Within r²SCAN, tetragonal LaIrGeO (space group P4/nmm, No. 129) is found to have a density of 9.43 g/cm³, an energy above competing phases of -49 meV/atom, a cohesive energy of 6.44 eV/atom and a states at Fermi level of 0.18 per eV per atom.
orthorhombic Mn16O31S (space group Fmm2, No. 42) was studied in r²SCAN+U, where its density equals 5.14 g/cm³, its energy above competing phases equals 155 meV/atom and its states at Fermi level equals 0.04 per eV per atom.
Within r²SCAN, tetragonal BaRu2B2 (space group I4/mmm, No. 139) is found to have a density of 6.63 g/cm³, an energy above competing phases of -37 meV/atom, a cohesive energy of 5.75 eV/atom and a states at Fermi level of 0.49 per eV per atom.
Within r²SCAN+rVV10, tetragonal Sc4GeS3 (space group I4/mmm, No. 139) is found to have a density of 3.94 g/cm³, an energy above competing phases of -6 meV/atom, a cohesive energy of 5.66 eV/atom and a states at Fermi level of 0.36 per eV per atom.
Within GGA-PBEsol, orthorhombic AgSc7Hf16N16 (space group Fmmm, No. 69) is found to have a density of 10.55 g/cm³, an energy above competing phases of 184 meV/atom and a states at Fermi level of 0.45 per eV per atom.
Within r²SCAN, triclinic Sr3Ga2O6 (space group P1, No. 1) is found to have a density of 4.64 g/cm³, an energy above competing phases of 35 meV/atom and a cohesive energy of 5.16 eV/atom.
orthorhombic KTiTaO5 (space group Pnma, No. 62) was studied in r²SCAN, where its density equals 5.10 g/cm³, its energy above competing phases equals 55 meV/atom and its cohesive energy equals 6.49 eV/atom.
Within r²SCAN, tetragonal Hf3Au4 (space group I4/mmm, No. 139) is found to have a density of 16.63 g/cm³, an energy above competing phases of -3 meV/atom, a cohesive energy of 5.28 eV/atom and a states at Fermi level of 0.35 per eV per atom.
hexagonal Sc2SbTe (space group P63/mmc, No. 194) was studied in r²SCAN+rVV10, where its density equals 5.58 g/cm³, its energy above competing phases equals -15 meV/atom, its cohesive energy equals 4.72 eV/atom and its states at Fermi level equals 0.61 per eV per atom.
Within r²SCAN, monoclinic Hf2CuAs (space group P21/m, No. 11) is found to have a density of 11.84 g/cm³, an energy above competing phases of 9 meV/atom, a cohesive energy of 5.57 eV/atom and a states at Fermi level of 0.52 per eV per atom.
Within r²SCAN+D4, rhombohedral La4Ir2I (space group R-3m, No. 166) is found to have a density of 7.67 g/cm³, an energy above competing phases of 21 meV/atom and a states at Fermi level of 0.58 per eV per atom.
Within r²SCAN+rVV10, Ag2HgSnSe2S2 (space group C2) is found to have a density of 6.11 g/cm³, an energy above competing phases of 29 meV/atom and a cohesive energy of 3.04 eV/atom.